DFT results

Compound & Symmetry & Case & Method & Remark & Result \\
\hline
zinc-blende AlAs & F-43m & Cu on Al's site, in its lowest form at each charge & DFT-HSE06 & not checked against measurements & relaxation volume (charge -1, Fermi level at the valence band top) -2.8 Å³; relaxation volume (charge -1, Fermi level at the conduction band bottom) 0.6 Å³; slope of the formation energy with tensile biaxial strain in the (001) plane (charge -1, Fermi level at the valence band top, minimum over orientations) -48 meV/%; slope of the formation energy with tensile biaxial strain in the (001) plane (charge -1, Fermi level at the valence band top, maximum over orientations) 45 meV/%; slope of the formation energy with tensile strain under uniaxial stress along [110] (charge -1, Fermi level at the valence band top, minimum over orientations) -23 meV/%; slope of the formation energy with tensile strain under uniaxial stress along [110] (charge -1, Fermi level at the valence band top, maximum over orientations) 22 meV/% \\
θ-Al$_2$O$_3$ & C2/m & complex of N substituting for O and N substituting for O, lowest-energy structure taken separately for each charge & DFT-r2SCAN & not checked against measurements & relaxation volume (charge +2, Fermi level at the valence band top) 6.7 Å³; relaxation volume (charge +2, Fermi level at the conduction band bottom) 21.0 Å³; slope of the formation energy with tensile biaxial strain in the (001) plane (charge +2, Fermi level at the valence band top) -69 meV/%; slope of the formation energy with tensile strain under uniaxial stress along [100] (charge +2, Fermi level at the valence band top) 63 meV/% \\
Ti$_2$N & P4$_2$/mnm & interstitial He atom, another low-energy site, He with 4 Ti and 4 N neighbors, 1.93 Å from the nearest ideal Ti lattice position & DFT-r2SCAN & rough, from a coarse k-mesh & relaxation volume 2.8 Å³ \\
beta-Ga2O3 & C2/m & In on Ga's site next to interstitial O, in its lowest form at each charge & DFT-HSE06 & the pair may not be bound; not checked against measurements & relaxation volume (charge +1, Fermi level at the valence band top) 16.6 Å³; relaxation volume (charge +1, Fermi level at the conduction band bottom) 24.0 Å³ \\